Computed values

Crystal & Space group & System & Method & Volume [A^3/atom] \\
\hline
CaCd$_{3}$F$_{8}$ & Pm$\bar{3}$m & - & PET-OMAD-S (machine-learned potential) & 13.1 \\
Co$_{2}$NiSi$_{3}$P$_{6}$ & C2 & - & r²SCAN & 16.5 \\
BeCu2SnTe4 & I-4 & -2.4% uniaxial strain along [100] & HISS & 26.7 \\
ZrAgAl$_{2}$ & P4/mmm & - & PBEsol & 17.3 \\
Ta$_{2}$NiAl$_{3}$ & R$\bar{3}$m & - & HSE06 & 14.6 \\
MgZn$_{2}$SSe$_{2}$ & Cm & - & r2SCAN+D3(BJ)-ATM & 22.5 \\
GaAlS$_{3}$ & R3c & - & MS-PBEl & 17.9 \\
MgCd$_{4}$SSe$_{4}$ & R3m & - & LDA & 26.6 \\
InGaBi2O8 & P-1 & - & SG4 & 12.8 \\
mercurous nitrite & P2$_{1}$/c & at 1.5 GPa & r2SCAN+D4 & 15.5 \\
Ta$_{3}$MoZn$_{2}$C$_{2}$ & P3m1 & - & r²SCAN & 14.0 \\
InGa$_{3}$As$_{2}$Sb$_{2}$ & Amm2 & at 2 GPa & B3LYP+SOC & 27.7 \\